| Crystal | Symmetry | Case | Functional | Mean lattice constant a (of the host's cell) [Å] |
|---|---|---|---|---|
| Ge | Fd3̄m | ordered alloy with Si substituting for 1 of 16 Ge atoms, neutral Ge₁₅Si supercell, space group F4̄3m | r2SCAN meta-GGA | 5.663 |